Relaxed structures from a DFT study of these cases:
- a Ga vacancy with added H near the interface of pseudomorphic Al0.25Ga0.75N on GaN(0001)
- a Ga vacancy near the interface of pseudomorphic Al0.25Ga0.75N on GaN(0001)

They can include metastable forms and reference structures, such as a clean host or a free molecule. Learned potentials proposed many of the starting structures, and made any amorphous part.

A periodic cell (Al20Ga139HN160, net moment 2 μB), relaxed in HSE06:
320
Lattice="12.7344 0 0 0 11.0283 0 0 0 25.7721" pbc="T T T"
N 3.182 1.838 0.667
N 6.365 1.84 0.711
N 9.549 1.838 0.667
N 12.733 1.84 0.711
N 1.588 4.594 0.712
N 4.776 4.594 0.712
N 7.955 4.594 0.709
N 11.143 4.594 0.711
N 3.182 7.354 0.712
N 6.366 7.352 0.666
N 9.549 7.354 0.71
N 12.733 7.352 0.668
N 1.592 10.108 0.712
N 4.772 10.108 0.712
N 7.959 10.108 0.712
N 11.139 10.108 0.712
Ga 1.595 0.922 1.336
Ga 4.769 0.922 1.336
Ga 7.962 0.922 1.336
Ga 11.136 0.922 1.335
Ga 3.182 3.67 1.336
Ga 6.366 3.676 1.348
Ga 9.549 3.671 1.334
Ga 12.733 3.676 1.348
Ga 1.585 6.436 1.336
Ga 4.779 6.436 1.335
Ga 7.953 6.436 1.335
Ga 11.145 6.436 1.335
Ga 3.182 9.19 1.349
Ga 6.365 9.184 1.335
Ga 9.549 9.19 1.348
Ga 12.733 9.185 1.336
N 1.592 0.921 3.292
N 4.772 0.921 3.292
N 7.959 0.921 3.292
N 11.139 0.921 3.292
N 3.182 3.675 3.292
N 6.365 3.677 3.299
N 9.549 3.675 3.291
N 12.733 3.677 3.3
N 1.588 6.435 3.292
N 4.776 6.435 3.291
N 7.955 6.435 3.291
N 11.143 6.435 3.291
N 3.182 9.191 3.3
N 6.365 9.189 3.292
N 9.549 9.191 3.3
N 12.733 9.189 3.292
Ga 3.182 1.839 3.933
Ga 6.365 1.838 3.929
Ga 9.549 1.839 3.932
Ga 12.733 1.838 3.929
Ga 1.591 4.596 3.929
Ga 4.773 4.596 3.929
Ga 7.958 4.596 3.929
Ga 11.14 4.596 3.929
Ga 3.182 7.352 3.929
Ga 6.366 7.353 3.932
Ga 9.549 7.352 3.929
Ga 12.732 7.353 3.932
Ga 1.589 10.111 3.929
Ga 4.775 10.111 3.929
Ga 7.956 10.11 3.929
Ga 11.142 10.111 3.929
N 3.182 1.839 5.886
N 6.365 1.839 5.884
N 9.549 1.839 5.885
N 12.733 1.839 5.885
N 1.591 4.596 5.884
N 4.773 4.597 5.885
N 7.958 4.597 5.884
N 11.141 4.597 5.884
N 3.182 7.353 5.885
N 6.366 7.354 5.886
N 9.549 7.353 5.885
N 12.733 7.354 5.886
N 1.59 10.111 5.885
N 4.774 10.111 5.885
N 7.957 10.111 5.885
N 11.141 10.111 5.885
Ga 1.59 0.92 6.522
Ga 4.774 0.921 6.522
Ga 7.957 0.921 6.521
Ga 11.141 0.921 6.521
Ga 3.182 3.678 6.521
Ga 6.366 3.678 6.521
Ga 9.549 3.678 6.521
Ga 12.733 3.677 6.521
Ga 1.591 6.434 6.521
Ga 4.774 6.434 6.522
Ga 7.958 6.434 6.521
Ga 11.14 6.434 6.521
Ga 3.182 9.192 6.521
Ga 6.365 9.192 6.522
Ga 9.549 9.192 6.521
Ga 12.733 9.192 6.521
N 1.59 0.921 8.477
N 4.774 0.922 8.476
N 7.957 0.922 8.475
N 11.141 0.922 8.476
N 3.182 3.678 8.476
N 6.365 3.678 8.477
N 9.549 3.678 8.474
N 12.733 3.678 8.477
N 1.591 6.435 8.475
N 4.774 6.435 8.477
N 7.957 6.435 8.476
N 11.14 6.435 8.476
N 3.182 9.193 8.479
N 6.365 9.193 8.477
N 9.549 9.193 8.479
N 12.733 9.193 8.476
Ga 3.182 1.84 9.112
Ga 6.366 1.84 9.115
Ga 9.549 1.841 9.113
Ga 12.733 1.839 9.114
Ga 1.591 4.597 9.114
Ga 4.773 4.597 9.113
Ga 7.959 4.597 9.114
Ga 11.139 4.596 9.112
Ga -0.001 7.354 9.109
Ga 3.182 7.353 9.112
Ga 6.366 7.354 9.112
Ga 9.549 7.353 9.113
Ga 1.589 10.112 9.114
Ga 4.774 10.113 9.114
Ga 7.956 10.114 9.112
Ga 11.143 10.113 9.112
N -0.001 1.837 11.07
N 3.182 1.84 11.065
N 6.366 1.84 11.07
N 9.549 1.842 11.065
N 1.593 4.598 11.07
N 4.771 4.598 11.068
N 7.96 4.599 11.067
N 11.139 4.596 11.066
N 0 7.356 11.062
N 3.181 7.353 11.069
N 6.366 7.355 11.067
N 9.55 7.352 11.071
N 1.588 10.113 11.071
N 4.775 10.115 11.07
N 7.954 10.117 11.068
N 11.145 10.115 11.068
Ga 1.592 0.923 11.709
Ga 4.773 0.925 11.71
Ga 7.959 0.927 11.712
Ga 11.137 0.926 11.709
Ga 3.183 3.676 11.709
Ga 6.368 3.681 11.704
Ga 9.546 3.679 11.717
Ga 12.732 3.678 11.697
Ga 1.588 6.436 11.707
Ga 4.773 6.434 11.702
Ga 7.956 6.431 11.708
Ga 11.147 6.433 11.699
Ga 3.182 9.193 11.697
Ga 6.365 9.194 11.703
Ga 9.549 9.198 11.688
Ga 12.732 9.19 11.708
N 0 3.677 13.645
N 6.366 3.685 13.643
N 3.182 9.192 13.646
N 9.547 9.2 13.635
N 1.62 0.937 13.669
N 4.744 0.94 13.67
N 7.987 0.944 13.673
N 11.111 0.941 13.669
N 3.181 3.643 13.67
N 9.55 3.648 13.667
N 11.175 6.448 13.657
N 1.56 6.451 13.668
N 4.8 6.452 13.662
N 7.926 6.455 13.672
N 6.364 9.163 13.665
N 12.731 9.156 13.67
Al 6.362 7.356 14.236
Ga 9.544 7.35 14.239
Ga -0.001 1.842 14.284
Al 3.182 1.839 14.272
Al 9.549 1.85 14.28
Ga 6.366 1.854 14.294
Ga 1.589 4.594 14.285
Ga 4.779 4.593 14.286
Ga 11.139 4.592 14.284
Ga 3.181 7.355 14.281
Al 12.732 7.351 14.268
Ga 1.591 10.109 14.285
Ga 4.771 10.115 14.284
Ga 7.959 10.117 14.282
Ga 11.138 10.114 14.282
Ga 7.956 4.603 14.355
N 6.309 7.385 16.142
N 3.179 1.833 16.168
N 9.563 1.829 16.173
N 0.007 1.873 16.242
N 6.348 1.863 16.249
N 7.923 4.505 16.244
N 1.562 4.574 16.244
N 4.799 4.573 16.244
N 11.179 4.567 16.243
N 0.013 7.35 16.167
N 3.184 7.385 16.241
N 9.769 7.518 16.163
N 1.623 10.089 16.244
N 4.743 10.084 16.244
N 7.985 10.102 16.245
N 11.125 10.104 16.243
H 7.116 6.838 16.456
Ga 1.599 0.92 16.846
Ga 4.763 0.92 16.845
Ga 7.962 0.948 16.841
Ga 11.14 0.939 16.847
Al 0.002 3.671 16.842
Ga 3.185 3.661 16.845
Al 6.389 3.691 16.839
Ga 9.515 3.695 16.837
Ga 1.592 6.431 16.844
Ga 4.763 6.416 16.849
Ga 0.002 9.179 16.845
Al 3.182 9.187 16.841
Ga 11.186 6.398 16.858
Ga 6.37 9.203 16.853
Al 9.551 9.261 16.864
N 0 3.675 18.737
N 6.356 3.666 18.742
N 3.18 9.187 18.736
N 9.549 9.2 18.743
N 1.623 0.935 18.805
N 4.735 0.934 18.806
N 7.989 0.937 18.806
N 11.115 0.936 18.807
N 3.182 3.637 18.806
N 9.559 3.629 18.808
N 1.559 6.448 18.803
N 4.798 6.45 18.802
N 11.183 6.445 18.806
N 12.733 9.149 18.805
N 6.361 9.159 18.805
N 7.927 6.451 19.041
Ga 0.002 1.846 19.411
Al 3.18 1.837 19.408
Ga 6.36 1.84 19.407
Al 9.553 1.833 19.406
Ga 7.954 4.542 19.393
Ga 1.585 4.587 19.409
Ga 4.781 4.585 19.411
Ga 11.147 4.58 19.413
Al 0.007 7.35 19.409
Ga 3.174 7.359 19.41
Al 6.316 7.378 19.422
Ga 9.592 7.379 19.409
Ga 1.596 10.105 19.409
Ga 4.757 10.111 19.411
Ga 7.959 10.111 19.417
Ga 11.144 10.112 19.414
N 3.181 1.837 21.299
N 9.55 1.834 21.299
N 0 7.351 21.298
N 6.357 7.356 21.307
N 0 1.874 21.369
N 6.364 1.871 21.369
N 1.558 4.575 21.368
N 4.804 4.575 21.37
N 7.925 4.566 21.369
N 11.175 4.575 21.371
N 3.181 7.388 21.368
N 9.557 7.392 21.371
N 1.622 10.089 21.367
N 4.74 10.089 21.369
N 7.989 10.089 21.372
N 11.111 10.09 21.37
Ga 1.598 0.922 21.972
Ga 4.765 0.923 21.973
Ga 7.965 0.925 21.973
Ga 11.135 0.923 21.973
Al 0 3.674 21.974
Ga 3.181 3.665 21.972
Al 6.364 3.672 21.972
Ga 9.551 3.663 21.972
Ga 1.583 6.435 21.973
Ga 4.775 6.432 21.978
Ga 7.951 6.432 21.963
Ga 11.154 6.433 21.975
Ga 0 9.18 21.973
Al 3.181 9.189 21.974
Ga 6.364 9.187 21.979
Al 9.55 9.193 21.976
N 1.625 0.938 23.929
N 4.739 0.938 23.929
N 7.992 0.938 23.929
N 11.107 0.938 23.929
N 3.181 3.635 23.929
N 9.55 3.635 23.929
N -0.001 3.675 23.867
N 6.364 3.675 23.866
N 1.556 6.452 23.929
N 4.807 6.452 23.931
N 7.923 6.452 23.922
N 11.176 6.452 23.93
N 12.733 9.149 23.929
N 3.182 9.189 23.866
N 6.365 9.151 23.931
N 9.549 9.19 23.867
Ga -0.001 1.842 24.531
Al 3.182 1.837 24.541
Ga 6.365 1.842 24.531
Al 9.549 1.837 24.541
Ga 1.586 4.591 24.532
Ga 4.778 4.59 24.532
Ga 7.953 4.592 24.528
Ga 11.146 4.591 24.531
Al -0.001 7.352 24.541
Ga 3.181 7.357 24.533
Al 6.366 7.351 24.539
Ga 9.548 7.356 24.529
Ga 1.595 10.106 24.532
Ga 4.768 10.107 24.533
Ga 7.962 10.107 24.533
Ga 11.137 10.106 24.532
